Simulation summary

Compound; Symmetry; Method; Splitting of the top two valence bands [eV]
Rb3PS4; Pnma; r²SCAN+rVV10; 0.00
Cu3VTe3Se; R3m; DFT-r2SCAN; 0.13
RbMgP; P4/nmm, tetragonal; r²SCAN+rVV10; 0.00
LiZnBO3; P-1, triclinic; DFT-r2SCAN; 0.09
C13H14N2O4; P21, monoclinic; r²SCAN+rVV10; 0.12
Hg3ZrSe2F6; P-3m1, trigonal; DFT-r2SCAN; 0.00
C19H15N3O2; P-1; r²SCAN+rVV10; 0.06
RbWSbO6; Ima2; DFT-r2SCAN; 0.03
TlAlF4; P4/mmm, tetragonal; DFT-r2SCAN; 1.45
Na2PtS2; Cmc21, orthorhombic; DFT-r2SCAN; 0.00
Sr2MgCl6; P21/c, monoclinic; r²SCAN+rVV10; 0.01
Na2CaZn2Se4; C2/m; r²SCAN+rVV10; 0.10